Simulation summary

gallium orthoniobate (space group F-43m) was studied in WC, where its theoretical smallest direct gap equals 5.188 eV.
Within PET-OMat-S (machine-learned potential), MgCuNi2C (space group P4/mmm) is found to have a shear modulus (Hill average) of 61.17 GPa, a Young's modulus (Hill average) of 162.8 GPa, an elastic constant C11 of 321.0 GPa, an elastic constant C12 of 105.2 GPa, an elastic constant C13 of 81.44 GPa and an elastic constant C33 of 275.4 GPa.
W2P3 (space group P63/mmc) was studied in vdW-DF-cx, where its formation energy equals -0.19 eV per atom.
TiMoP2 (space group P-3m1) was studied in optB88-vdW, where its density of states within about 0.2 eV of the Fermi level equals 0.515 states/eV per atom and its mean Fermi velocity equals 2.967 10⁵ m/s.
W3Si4 (space group I4/mmm) (sheared by +3.38% between the [110] and [001] axes) was studied in r2SCAN meta-GGA, where its lowest optical phonon at the zone centre (negative if imaginary) equals 130.1 cm⁻¹.
TiPtNiAl (space group F-43m) was studied in optB88-vdW, where its density of states within about 0.2 eV of the Fermi level equals 0.875 states/eV per atom and its mean Fermi velocity equals 2.881 10⁵ m/s.
Within SCAN+rVV10, LuSi2NbO8 (space group I-4) is found to have a hole mass (harmonic mean over directions) of 1.581 m_e.
La6FeRuBi2 (space group R3m) was studied in r2SCAN meta-GGA, where its density of states within about 0.4 eV of the Fermi level equals 0.753 states/eV per atom and its highest zone-centre vibration of the computed cell equals 201.9 cm⁻¹.
Ca2Pd3Au (space group R-3m) was studied in DFT (PBEsol), where its lowest optical phonon at the zone centre (negative if imaginary) equals 57.18 cm⁻¹, its resistivity from phonons at 300 K (in the basal plane) equals 15.37 μΩ cm, its resistivity from phonons at 300 K (along c) equals 10.22 μΩ cm, its electron-phonon coupling constant λ equals 0.190 and its electrons' mean free path at 300 K equals 12.52 nm.
Ti2Mn3Fe (space group R-3m) was studied in SevenNet-0 (machine-learned potential), where its elastic constant C44 equals 38.06 GPa, its Poisson's ratio (Hill average) equals 0.390, its longitudinal speed of sound in a polycrystal equals 5.632 km/s, its transverse speed of sound in a polycrystal equals 2.394 km/s and its elastic Debye temperature equals 346.6 K.
Sc2GaCu3O6 (space group C2/m) was studied in PET-MAD-S 1.6 (machine-learned potential), where its mean lattice thermal conductivity at 300 K equals 15.50 W/(m K) and its mean lattice thermal conductivity at 300 K with a single isotope of each element equals 15.68 W/(m K).
Within MACE-MPA-0 (machine-learned potential), CdZn3S3Te (space group P3m1) (pressure: 2 GPa) is found to have a volume of 23.2 Å³ per atom.
Within DFT (PBEsol), wurtz-stannite MgCu2SiSe4 (sheared by +2.25% between the [010] and [100] axes) (remark: doubtful) is found to have a mean electronic relative permittivity of 8.409 and a long-wavelength refractive index (mean over directions) of 2.900.
Ca2MgSe3 (space group P-3m1) was studied in PET-OMAD-S (machine-learned potential) (remark: without LO-TO splitting), where its highest zone-center phonon equals 285 cm⁻¹.
HfZr3O8 (space group Pm) was studied in DFT (PBEsol), where its bulk modulus equals 248 GPa.
V6Mo3MnCr2 (space group Cmmm) was studied in r2SCAN meta-GGA, where its volume equals 13.2 Å³ per atom.
Within r2SCAN meta-GGA, Sr2Ca2AsS2Cl (space group Imm2) (remark: doubtful) is found to have an electron effective mass of 0.42 electron masses.
Pt5Se6Te4 (space group P3m1) (uniaxially strained by +0.75% along [11-20]) was studied in DFT-LDA, where its density of states within about 0.4 eV of the Fermi level equals 0.347 states/eV per atom.
Sn4S7Se (space group R3m) (pressure: 1.5 GPa) was studied in sX-LDA, where its theoretical smallest direct gap equals 1.384 eV.
AlInGa2N2As2 (space group Pm) (+1.5% biaxial strain parallel to (001)) was studied in r2SCAN meta-GGA, where its theoretical smallest direct gap equals 0.284 eV.
TiTa2Mo (space group P4/mmm) was studied in PET-MAD-S 1.6 (machine-learned potential) (remark: without LO-TO splitting), where its highest zone-center phonon equals 232 cm⁻¹.
Within r2SCAN meta-GGA, cadmium orthogermanate (space group C2/m) is found to have a formation energy of -1.41 eV per atom.
theta-tantalum(III) nitride (-1.5% biaxial strain parallel to (10-10)) was studied in MS-B86bl, where its density of states within about 0.2 eV of the Fermi level equals 0.027 states/eV per atom, its energy relative to the unstrained cell equals 13.01 meV/atom and its mean in-plane stress, positive in tension equals -12.78 GPa.
Within HSE06 hybrid DFT, Pb3CdTe3S (space group Pmmm) (remark: doubtful: so small a gap may close between the k-points) is found to have a theoretical band gap of 0.08 eV.